r2SCAN meta-GGA gives LaIr3GeSi (P63/mmc) an electronic density of states near the Fermi level (within about 0.4 eV) of 0.273 states/eV per atom.
DFT (PBE) gives Mn3Pt (Pm-3m, #221) (remark: not the ground state) an electronic density of states near the Fermi level (within about 0.2 eV) of 1.212 states/eV per atom, an average band velocity magnitude at EF of 3.579 10⁵ m/s, a spin polarization P close to the Fermi level of 15.66 %, a VRH shear modulus G of 174.1 GPa, a Hill Young's modulus EH of 423.7 GPa and a second-order elastic constant C11 of 415.7 GPa.
DFT (PBEsol) gives Ge2Si (Imm2, #44) a bulk modulus of 78 GPa.
PET-OMat-S (machine-learned potential) predicts that MgHf11Si8 (P4/m, #83) has a bulk modulus of 136 GPa.
PET-OMAD-S (machine-learned potential) gives TaNb3C2N2 (Pmm2) (+1% biaxial strain in the (001) plane) an atomic volume of 11.1 Å^3/atom.
Experiment gives unstrained NbO2 (I41/a) a band gap of 0.88 eV. DFT (PBEsol) predicts that NbO2 (I41/amd) (-1.5% uniaxial strain along [001]) has a calculated band gap Eg of 0.00 eV.
DFT (PBEsol) gives a 2D sheet of Mo2SSe3 (+1% uniaxial strain in its plane, at right angles to a shortest lattice vector) an in-plane strain perpendicular to the loading direction of -0.209 %.
GW (G0W0@LDA) predicts that InGaAlP3 (P3m1, #156) (+1% biaxial strain in the (0001) plane) has a calculated band gap Eg of 1.76 eV.
DFT-LDA gives CaIn2 (P63/mmc) (-1.2% biaxial strain in the (0001) plane) a calculated band gap Eg of 0.00 eV.
PBE+U predicts that GdMo2Co10 (Immm, #71) has a largest atomic spin magnetic moment of 7.010 Bohr magnetons.
When Ge (Fd-3m) is measured, the highest zone-centre phonon is 301 cm⁻¹ (diamond type, Raman scattering). MACE-MPA-0 (machine-learned potential) predicts that Ge (germanium) (remark: without LO-TO splitting) has a maximum zone-center phonon frequency (no LO-TO splitting) of 274 1/cm.
DFT (PBE) gives SnGe3O8 (Cmmm, #65) (-3% uniaxial strain along [001]) a length of lattice vector a of 6.503 Å, a b of 6.578 Å, a c of 5.819 Å, a calculated density of 6.199 g/cm^3, a mean nearest-neighbour (NN) spacing of 1.903 Å and a shortest Sn nearest-neighbour distance of 2.020 Å.
DFT (PBEsol) gives In2AlGaO6 (Cm, #8) (+0.75% biaxial strain in the (001) plane) a strain-induced change in total energy of 1.056 meV per atom and a mean in-plane stress (negative in compression) of 2.131 GPa.
MACE-MPA-0 (machine-learned potential) predicts that MgCdCo2O4 (Pm, #6) has a min. optical phonon freq. at Γ (imag. as negative) of 65.01 1/cm.
As measured, unstrained TaAl3 (I4/mmm) has a band gap of 0 eV (metallic, no gap). r2SCAN meta-GGA predicts that D022 tantalum trialuminide (-1% uniaxial strain along [110]) has a calculated band gap Eg of 0.00 eV.
vdW-DF-cx gives orthorhombic palladium diselenide an electronic density of states near the Fermi level (within about 0.4 eV) of 0.575 states/eV per atom.
DFT (PBEsol) predicts that LiCuHgI4 (P222, #16) (remark: without LO-TO splitting) has a maximum zone-center phonon frequency (no LO-TO splitting) of 354 1/cm.
DFT (PBEsol) predicts that Pb4S3Te (Cm, #8) has an atomic volume of 33.4 Å^3/atom.
PET-OMat-S (machine-learned potential) gives LuLaFe4 (F-43m, #216) a polycrystalline P-wave velocity of 3.666 km/s, a transverse acoustic velocity vT in polycrystalline form of 1.952 km/s and a θD^el of 255.4 K.
r2SCAN meta-GGA predicts that HfSnSi4Ge6 (C222, #21) has an average electron effective mass of 0.23 m₀.
WC predicts that AuLi2AsS4 (P-42m, #111) has a min. optical phonon freq. at Γ (imag. as negative) of 12.38 1/cm.
PET-OMAD-S+D3(BJ) (machine-learned potential) predicts that 1T-HfSe2 (P-3m1) has a min. optical phonon freq. at Γ (imag. as negative) of 105.6 1/cm.
r2SCAN meta-GGA predicts that TiNbGe2 (Cmmm, #65) (at 10 GPa) has a length of lattice vector a of 3.586 Å, a b of 4.587 Å, a c of 7.483 Å, a calculated density of 7.718 g/cm^3, a mean nearest-neighbour (NN) spacing of 2.570 Å and a shortest Ti nearest-neighbour distance of 2.549 Å.
DFT (PBEsol) predicts that Ba2TiSnO6 (P4/mmm, #123) has a calculated density of 6.659 g/cm^3, a mean nearest-neighbour (NN) spacing of 2.166 Å, a length of lattice vector a of 4.068 Å, a c of 8.098 Å and an average nearest-neighbor distance at the 6-coordinate Ti site of 2.005 Å.